Computed values

compound	symmetry	system	functional	result
tetragonal VIr	-	-	revTPSS	density of states within about 0.2 eV of the Fermi level 1.039 states/eV per atom; mean Fermi velocity 4.628 10⁵ m/s
MgPtPdSi	Pmmm	lattice parameters set to MgPtPdGe values	PBEsol	density of states within about 0.2 eV of the Fermi level 0.455 states/eV per atom; mean Fermi velocity 6.308 10⁵ m/s; Drude plasma energy (mean over directions) 6.575 eV; resistivity times mean free path, ρλ (mean over directions) 9.520 10⁻¹⁶ Ω m²
TiPdCu	I4mm	-	r2SCAN	density of states within about 0.2 eV of the Fermi level 0.521 states/eV per atom; mean Fermi velocity 3.326 10⁵ m/s; Drude plasma energy (mean over directions) 3.688 eV; Drude plasma energy (in the basal plane) 3.917 eV; Drude plasma energy (along c) 3.181 eV; resistivity times mean free path, ρλ (mean over directions) 14.81 10⁻¹⁶ Ω m²
Pd4S	P-421c	+2.4% uniaxial strain along [100]	r2SCAN+SOC	density of states within about 0.2 eV of the Fermi level 0.521 states/eV per atom; energy relative to the unstrained cell 3.462 meV/atom; uniaxial stress, positive in tension 3.144 GPa